Task: estimate the r2SCAN+rVV10 result for a C atom (in CH3Ga; bonded to 3 H and Ga) of reacted GaMe3 (split into CH3Ga (on N) and 2 × CH3 (on Si)) on clean β-Si3N4(10-10) surface (0.76 nm⁻² coverage) (remark: other products may be lower).
Answer: r(C-H) 1.09 Å, r(C-Ga) 1.92 Å and vertical offset Δz from the highest non-H atom of the pre-adsorption surface 3.1 Å

Task: estimate the r2SCAN+rVV10 result for a surface C atom (bonded to 3 H, and to C of the adsorbate; 0.1 Å below the adsorbate-free surface's top heavy atom) beside reacted COS (turned into C2H3OS (with CH3 from the slab, on Si)) on (101) surface of α-cristobalite SiO2 bearing 2.4 trimethylsiloxy and 2.4 OH groups per square nanometer (0.61 nm⁻² coverage) (remark: one of several forms of this termination; other products may be lower).
Answer: r(C-H) 1.09 Å and C–C bond length to the adsorbate 1.49 Å

Q: What does r2SCAN+rVV10 give for a C atom (bonded to H and 2 C, and to Ir of the surface) of intact adsorbed (1,5-cyclooctadiene)(ethylcyclopentadienyl)iridium on bare Ir(111) (coverage 0.63 per nm²) (remark: partly dissociated, with a bond stretched by over 18%)?
A: The r(C-H) is 1.12 Å, the smallest bonded C–C distance is 1.49 Å, the longest C–C bond length is 1.52 Å, the length of the C-Ir bond to the substrate is 2.14 Å and the vertical offset Δz from the highest non-H atom of the pre-adsorption surface is 2.2 Å.

Task: estimate the r2SCAN+rVV10 result for a C atom (bonded to 3 H and S) of intact adsorbed MeSO3H on bare W(110) (coverage 0.88 per nm²) (remark: at best metastable, as a reacted form is lower).
Answer: r(C-H) 1.09 Å, r(C-S) 1.76 Å and vertical offset Δz from the highest non-H atom of the pre-adsorption surface 3.8 Å

Task: estimate the r2SCAN+rVV10 result for a C atom (in C2H6Al; bonded to 3 H and Al; one of 2 alike) of the adsorbed product of the step O-H* + AlMe3 → O-AlMe2* + CH4 on amorphous Al2O3 with 7.2 OH per nm² (coverage 0.90 per nm²) (remark: one small patch, and a learned potential made the glass; the surface is metastable, as it has a lower form; the product may have lower forms).
Answer: r(C-H) 1.10 Å, r(C-Al) 1.96 Å and vertical offset Δz from the highest non-H atom of the pre-adsorption surface -0.1 Å

Q: What does r2SCAN+rVV10 give for a C atom (in C4H10O2Sb; bonded to 3 H and C; one of 2 alike) of the adsorbed product of the step Si-H* + Sb(OEt)3 → Si-Sb(OEt)2* + EtOH on Si(100)-(2×1) with two H atoms per dimer, one at each end (0.85 nm⁻² coverage) (remark: the product may have lower forms)?
A: The r(C-H) is 1.09 Å, the length of the C–C bond is 1.51 Å and the vertical offset Δz from the highest non-H atom of the pre-adsorption surface is 4.0 Å.

Task: estimate the r2SCAN+rVV10 result for a C atom (in C7H18NSi, which has no bond to the surface; bonded to 2 H and 2 C; one of 2 alike) of reacted trimethyl(pyrrolidino)silane (turned into C7H18NSi (with H from the slab, with no bond to the surface)) on hydroxylated anatase TiO2(001) at a terminal OH coverage of 4.7 nm⁻² (0.78 nm⁻² coverage) (remark: the real surface's full reconstruction is left out; other products may be lower).
Answer: r(C-H) 1.09 Å, smallest bonded C–C distance 1.52 Å, longest C–C bond length 1.53 Å and vertical offset Δz from the highest non-H atom of the pre-adsorption surface 1.9 Å

Q: What does r2SCAN+rVV10 give for a C atom (in C12H10Co2O6; bonded to H, C and 2 Co) of reacted dicobalt hexacarbonyl tert-butylacetylene (rearranged) on clean (-111) face of ZrO2 in the monoclinic phase (0.75 nm⁻² coverage) (remark: other products may be lower)?
A: The r(C-H) is 1.08 Å, the length of the C–C bond is 1.42 Å, the shortest C–Co bond length is 1.93 Å, the longest C-Co bond distance is 1.97 Å and the vertical offset Δz from the highest non-H atom of the pre-adsorption surface is 3.7 Å.

Task: estimate the r2SCAN+rVV10 result for a C atom (bonded to 2 H, N and C) of intact adsorbed HNEtMe on bare Ru(0001) slab (0.99 nm⁻² coverage).
Answer: r(C-H) 1.10 Å, r(C-N) 1.49 Å, length of the C–C bond 1.51 Å and vertical offset Δz from the highest non-H atom of the pre-adsorption surface 3.0 Å

Task: estimate the r2SCAN+rVV10 result for a C atom (bonded to 3 H and C; one of 2 alike) of intact adsorbed Ru(EtCp)2 on fluorinated (001) surface of monoclinic HfO2 with a bridging F coverage of 7.6 nm⁻² (0.95 nm⁻² coverage) (remark: one of several forms of this termination; the surface is metastable, as it has a lower form).
Answer: r(C-H) 1.09 Å, length of the C–C bond 1.52 Å and vertical offset Δz from the highest non-H atom of the pre-adsorption surface 2.8 Å

Task: estimate the r2SCAN+rVV10 result for a C atom (bonded to H and 2 C; one of 4 alike) of intact adsorbed HfCp(NMe2)3 on clean β-Ga2O3(010) surface (0.73 nm⁻² coverage) (remark: the surface is metastable, as it has a lower form; partly dissociated, with a bond stretched by over 18%; a bond of the surface opens).
Answer: r(C-H) 1.08 Å, smallest bonded C–C distance 1.37 Å, longest C–C bond length 1.43 Å and vertical offset Δz from the highest non-H atom of the pre-adsorption surface 5.4 Å